Calculated properties

* monoclinic (P21/c) HfO2 with Y on 6.25% of the cation sites and compensating vacancies on 1.56% of the O sites, clamped to the polar phase's (111) plane at +1% biaxial strain, in its own lowest orientation, one quasi-random Hf30Y2O63 cell: HSE06 on r2SCAN+rVV10 geometries (remark: not checked against measurements) theoretical energy gap (counting any defect levels) 5.0 eV
* Lu-doped zinc-blende GaN (8.33% of cations replaced), stress-free, one quasi-random Ga44Lu4N48 cell: HSE06 on r2SCAN+rVV10 geometries (remark: this method missed its lab check) theoretical energy gap (counting any defect levels) 3.1 eV
* Y-doped polar orthorhombic ZrO2 (Pca2₁) with Y on 12.5% of cation sites, compensating vacancies on 3.12% of O sites, and the dopants filling adjacent cation planes normal to b in turn, stress-free, Zr28Y4O62 cell: DFT (LDA) (remark: not checked against measurements; the polar phase is strongly distorted) theoretical energy gap (counting any defect levels) 3.8 eV
* the 180° domain wall on (010) in polar orthorhombic (Pca21) ZrO2, with the tetragonal pattern kept and the polar layers in register, at +1% biaxial strain across the polar axis: HSE06 on r2SCAN+rVV10 geometries (remark: not checked against measurements) theoretical energy gap (of a single domain, on the supercell's k-mesh) 5.5 eV, theoretical energy gap (with the walls, on the supercell's k-mesh) 5.5 eV, VBM energy measured from the VBM of a single domain 0.07 eV, CBO relative to a single domain 0.04 eV
* layered hexagonal (held flat) ZnO with Mg on 33.3% of the cation sites, clamped to the wurtzite phase's (0001) plane at -1% biaxial strain, one quasi-random Zn32Mg16O48 cell: HSE06 on r2SCAN+rVV10 geometries (remark: this method missed its lab check) theoretical energy gap (counting any defect levels) 3.8 eV
* wz-Al0.83Sc0.17N with a cation-site La concentration of 4.17%, stress-free, one quasi-random Al38Sc8La2N48 cell, lowest unconstrained path found for polarization reversal in 48 formula units: HSE06 on r2SCAN+rVV10 geometries theoretical energy gap (at the transition state) 4.2 eV
* rock salt AlN with La on 8.33% of the cation sites, stress-free, one quasi-random Al44La4N48 cell: HSE06 on r2SCAN+rVV10 geometries (remark: this method missed its lab check) theoretical energy gap (counting any defect levels) 3.4 eV
* AlN in the NaCl (B1) structure containing 16.7% calcium and 16.7% titanium on the metal sites, stress-free, one quasi-random Al32Ca8Ti8N48 cell: DFT-PBEsol (remark: the same calculation in HSE06 missed its lab check) theoretical energy gap (counting any defect levels) 1.0 eV
* In-substituted Al0.83Sc0.17N in the layered hexagonal phase, kept flat, with In at 4.17% cation-site occupancy, stress-free, one quasi-random Al38Sc8In2N48 cell: HSE06 on r2SCAN+rVV10 geometries (remark: this method missed its lab check) theoretical energy gap (counting any defect levels) 3.5 eV
* the 180° domain wall on (11-20) in wurtzite AlN, the armchair inversion boundary, at -2% biaxial strain across the polar axis: HSE06 on r2SCAN+rVV10 geometries (remark: not checked against measurements; small changes of the gap are unreliable) theoretical energy gap (of a single domain, on the supercell's k-mesh) 6.0 eV, theoretical energy gap (with the walls, on the supercell's k-mesh) 5.9 eV, VBM energy measured from the VBM of a single domain 0.09 eV, CBO relative to a single domain -0.01 eV
* polar Pca2₁ ZrO2 containing La on 6.25% of cation sites together with compensating O-site vacancies on 1.56% of O sites, stress-free, one quasi-random Zr30La2O63 cell: r2SCAN+rVV10 (remark: not checked against measurements) theoretical energy gap (counting any defect levels) 3.8 eV
* wz-AlN with a cation-site Gd concentration of 16.7%, (0001) film at 0% biaxial strain, one quasi-random Al40Gd8N48 cell, lowest unconstrained path found for polarization reversal in 48 formula units: HSE06 on r2SCAN+rVV10 geometries (remark: 4f levels left out) theoretical energy gap (at the transition state) 4.0 eV
* wz-Zn0.67Mg0.33O with a cation-site Sr concentration of 8.33%, stress-free, one quasi-random Zn28Mg16Sr4O48 cell: HSE06 on r2SCAN+rVV10 geometries (remark: this method missed its lab check) theoretical energy gap (counting any defect levels) 3.4 eV
* the 180° domain wall on (010) in polar orthorhombic (Pca21) Hf0.5Zr0.5O2, with the tetragonal pattern reversed and the polar layers in register, which is locally Pbca, cations ordered in planes that alternate along c, at +2% biaxial strain across the polar axis: HSE06 on r2SCAN+rVV10 geometries (remark: not checked against measurements) theoretical energy gap (of a single domain, on the supercell's k-mesh) 5.6 eV, theoretical energy gap (with the walls, on the supercell's k-mesh) 5.5 eV, VBM energy measured from the VBM of a single domain -0.01 eV, CBO relative to a single domain -0.09 eV
* a stack of MoSe2, MoSe2 and WSe2 (bottom to top) in AbA BaB CbC stacking, sites lettered from the bottom, anions in capitals, strained to a common lattice: optB86b-vdW (remark: not checked against measurements) theoretical energy gap 1.1 eV
* ZrO2:Ti (Pca2₁, Ti on 6.25% of cation sites), clamped to the polar phase's (111) plane at +1% biaxial strain, in its own lowest orientation, one quasi-random Zr30Ti2O64 cell: DFT (LDA) (remark: not checked against measurements) theoretical energy gap (counting any defect levels) 3.0 eV
* antipolar orthorhombic Pbca ZrO2 with a scandium cation fraction of 6.25% and a compensating oxygen-vacancy concentration of 1.56% of O sites, clamped to the polar phase's (001) plane at +1% biaxial strain, in its own lowest orientation, one quasi-random Zr30Sc2O63 cell: DFT-r2SCAN (remark: not checked against measurements) theoretical energy gap (counting any defect levels) 3.9 eV
* anatase-type SnO2 [I41/amd]: DD-PBE0 on r2SCAN+rVV10 geometries theoretical energy gap 4.1 eV; vs observed: SnO2 (phase not stated): band gap = 3.6 eV (macroscopic bulk)
* antipolar o-Hf0.5Zr0.5O2 (Pbca) containing 6.25% Y and 6.25% Gd on a cation basis plus compensating V_O on 3.12% of the O sublattice, stress-free, one quasi-random Hf14Zr14Y2Gd2O62 cell: DFT-r2SCAN (remark: not checked against measurements; 4f levels left out) theoretical energy gap (counting any defect levels) 4.2 eV
* Sc-substituted GaN in the layered hexagonal phase, kept flat, with Sc at 25% cation-site occupancy, clamped to the wurtzite phase's (0001) plane at -1% biaxial strain, one quasi-random Ga36Sc12N48 cell: DFT-r2SCAN (remark: the same calculation in HSE06 missed its lab check) theoretical energy gap (counting any defect levels) 2.5 eV
* 8-formula-unit SrTiO3 perovskite supercell with 4 Ba substituted for Sr, one quasi-random cell, (001) film clamped to the lattice of SrRuO3, space group P42mc: DD-PBE0 on r2SCAN+rVV10 geometries (remark: not checked against measurements; for one orientation of the dopants) theoretical energy gap 3.3 eV
* Hf0.5Zr0.5O2:Ge (Pca2₁, Ge on 3.12% of cation sites), stress-free, one quasi-random Zr16Hf15GeO64 cell, uniform polarization reversal with oxygen crossing the cation planes, through Pbcm: HSE06 on r2SCAN+rVV10 geometries theoretical energy gap (at the transition state) 5.3 eV
* AlN, layered hexagonal, buckling suppressed by constraint, cation-site dopants Zn (25%) and Hf (25%), stress-free, one quasi-random Al24Zn12Hf12N48 cell: DFT-PBEsol (remark: the same calculation in HSE06 missed its lab check) theoretical energy gap (counting any defect levels) 1.0 eV
* polar orthorhombic (Pca2_1) Hf0.5Zr0.5O2, Ga on 6.25% of cation sites, Sc on 6.25% of cation sites, compensating O vacancies on 3.12% of O sites, stress-free, one quasi-random Hf14Zr14Ga2Sc2O62 cell: DFT (LDA) (remark: not checked against measurements; a more distorted form of the stress-free polar phase is lower) theoretical energy gap (counting any defect levels) 3.7 eV
* rutile-type TiO2–GeO2 superlattice with (001) interfaces, 7 and 1 cation planes in turn, stress-free, space group C2/m: HSE06 on r2SCAN+rVV10 geometries (remark: not checked against measurements) theoretical energy gap 3.4 eV
* Mg-Hf co-doped wurtzite AlN with 16.7% Mg and 16.7% Hf on the cation sites, (0001) film at +1% biaxial strain, one quasi-random Al32Mg8Hf8N48 cell: HSE06 on r2SCAN+rVV10 geometries (remark: this method missed its lab check) theoretical energy gap (counting any defect levels) 3.4 eV
* layered hexagonal (held flat) AlN with Sc on 33.3% of the cation sites, clamped to the wurtzite phase's (0001) plane at -2% biaxial strain, one quasi-random Al32Sc16N48 cell: HSE06 on r2SCAN+rVV10 geometries (remark: this method missed its lab check) theoretical energy gap (counting any defect levels) 2.5 eV
* rock salt Al0.67Sc0.33N with Mg on 18.8% of the cation sites and compensating vacancies on 6.25% of the N sites, stress-free, one quasi-random Al23Sc16Mg9N45 cell: HSE06 on r2SCAN+rVV10 geometries (remark: this method missed its lab check) theoretical energy gap (counting any defect levels) 1.9 eV
* polar Pca2₁ Hf0.5Zr0.5O2 containing La on 6.25% of cation sites together with compensating O-site vacancies on 1.56% of O sites, (001) film at +2% biaxial strain, one quasi-random Hf15Zr15La2O63 cell: HSE06 on r2SCAN+rVV10 geometries (remark: not checked against measurements) theoretical energy gap (counting any defect levels) 4.9 eV
* polar orthorhombic (Pca21) ZrO2 with Ca on 3.12% of the cation sites and compensating vacancies on 1.56% of the O sites, (001) film at +2% biaxial strain, one quasi-random Zr31CaO63 cell: HSE06 on r2SCAN+rVV10 geometries (remark: not checked against measurements) theoretical energy gap (counting any defect levels) 5.0 eV
* ZrO2:Sn (Pca2₁, Sn on 18.8% of cation sites), stress-free, one quasi-random Zr26Sn6O64 cell: DFT (LDA) (remark: not checked against measurements) theoretical energy gap (counting any defect levels) 3.4 eV
* Ba-doped monoclinic HfO2 (P21/c) with Ba on 3.12% of cation sites and charge-compensating vacancies on 1.56% of O sites, clamped to the polar phase's (001) plane at -2% biaxial strain, in its own lowest orientation, one quasi-random Hf31BaO63 cell: DFT-r2SCAN (remark: not checked against measurements) theoretical energy gap (counting any defect levels) 4.6 eV